formula & space group & theory & E_form [eV per atom] \\
\hline
orthorhombic indium gallium yttrium nitride (InGa2Y3N6) & Amm2 & PET-OMat-S (machine-learned potential) & -0.78 \\
monoclinic Ca2LaYGa4Si4 & C2/m & MACE-MPA-0 (machine-learned potential) & -0.55 \\
K4Ag2Au2SeS3 & Imm2 & HSE06 hybrid DFT & -0.73 \\
orthorhombic ordered Ga0.125Al0.875Sb0.25As0.75 & Pmm2 & SevenNet-l3i5 (machine-learned potential) & -0.37 \\
orthorhombic ordered SrPd2In0.75Ga0.25 & Fmm2 & DFT (PBEsol) & -0.63 \\
triclinic TaNb2Si5Ge & P1 & PET-OMAD-S (machine-learned potential) & -0.59 \\
trigonal rubidium thallium zinc antimonide (RbTlZn2Sb2) & P-3m1 & DFT (PBEsol) & -0.16 \\
tetragonal Mg-Sc-Co compound Mg2Sc2Co & I4/mmm & r2SCAN meta-GGA & -0.21 \\